DFT results

| Crystal | Symmetry | Method | Result |
|---|---|---|---|
| Fe2TeS3 | Pm | r²SCAN | total spin magnetic moment with spin-orbit coupling 0.19 μB per formula unit |
| NbVZn₄ | F4̄3m, cubic | r²SCAN | compression modulus 113 GPa |